Calculated properties

NiSn (space group Pmmn) by r²SCAN => N(E) within ~0.2 eV of E_F 0.401 states/eV per atom, Fermi velocity averaged over the Fermi surface 5.636 10⁵ m/s
TlGaCl₃F₃ (space group P1) by rev-vdW-DF2 (remark: doubtful: it includes the strain energy of another functional's geometry) => alloy formation enthalpy from the R3̄ parent compounds TlGaF₆ and TlGaCl₆ 30.16 meV/atom